[r2SCAN] cubic Lu₂HgO₄ (Fd3̄m): formation energy = -2.79 eV/atom
[r2SCAN] trigonal Al₁₅Ge₁₆WO₄₈ (P312): formation energy = -2.38 eV/atom
[r²SCAN+rVV10] monoclinic Ta₃O₆N (Cm): formation energy = -2.84 eV/atom
[r²SCAN+rVV10] hexagonal Sc₂BiTe (P6₃/mmc): formation energy = -1.10 eV/atom
[r2SCAN] Zr2Co2Pb (Cmmm): formation energy = -0.26 eV/atom
[HSE06+D3] Cu2ZnSiTeS3 (P1): formation energy = -0.54 eV/atom
[r2SCAN] orthorhombic ZrNiSi₂ (Pbam): formation energy = -0.72 eV/atom
[HSE06] Bi2(SeO3)3 (P21/c): formation energy = -0.94 eV/atom; vs measured: Bi2(SeO3)3 (phase not stated): formation enthalpy -1389.9 kJ/mol (polycrystal, 298.15 K, decomposition equilibrium)